formula & space group & case & method & remark & result \\
\hline
HfSeTe & P3m1 & +2% (0001) biaxial strain & rVV10 & - & lowest q = 0 optical phonon frequency ν$_{opt}$ (minus sign if imaginary) 75.56 cm^-1 \\
InSbO$_2$ & R$\bar{3}$m & - & PBEsol & - & lowest q = 0 optical phonon frequency ν$_{opt}$ (minus sign if imaginary) 70.12 cm^-1 \\
Ca2PN3 & Cmc21 & - & PET-MAD-S 1.6+D3(BJ) (machine-learned potential) & - & lowest q = 0 optical phonon frequency ν$_{opt}$ (minus sign if imaginary) 144.0 cm^-1 \\
Zr$_2$GeSiO$_8$ & I$\bar{4}$ & - & PBEsol & - & lowest q = 0 optical phonon frequency ν$_{opt}$ (minus sign if imaginary) 157.7 cm^-1; κ$_l$,avg (300 K) 10.64 W/(m·K); 300 K lattice thermal conductivity (LTC) transverse to the c axis 11.87 W/(m·K); lattice thermal conductivity κ$_L$ along c at 300 K 8.186 W/(m·K); mean phonon thermal conductivity κ$_{ph}$ at 300 K, excluding phonon-isotope scattering 10.79 W/(m·K) \\
MnInSn & I4mm & - & HSE06 & - & lowest q = 0 optical phonon frequency ν$_{opt}$ (minus sign if imaginary) 35.40 cm^-1 \\
Mo$_4$CuAl$_3$ & P3m1 & - & SevenNet-l3i5 (machine-learned potential) & - & lowest q = 0 optical phonon frequency ν$_{opt}$ (minus sign if imaginary) -63.15 cm^-1 \\
InFeVBr6 & P312 & - & PBEsol & not the ground state & lowest q = 0 optical phonon frequency ν$_{opt}$ (minus sign if imaginary) 39.68 cm^-1 \\
NbGaF$_6$ & P312 & - & r²SCAN & doubtful: it relaxed to a cell whose proportions differ from the given one's by over 8% & lowest q = 0 optical phonon frequency ν$_{opt}$ (minus sign if imaginary) -55.12 cm^-1; relative permittivity ε$_r$ (electronic contribution, averaged over directions) 2.538; mean long-wavelength refractive index 1.593; n$_e$ − n$_o$ 0.068 \\